{"formula": "PbTeSe3", "sg": "Pnma", "xc": "r2SCAN+rVV10", "density [g cm⁻³]": 6.35, "energy above the lowest-energy combination of other phases [meV/atom]": 76, "E_coh per atom [eV per atom]": 2.94}
{"formula": "Ce6YO12", "sg": "R-3", "xc": "r²SCAN", "density [g cm⁻³]": 6.42, "energy above the lowest-energy combination of other phases [meV/atom]": 2, "E_coh per atom [eV per atom]": 7.03}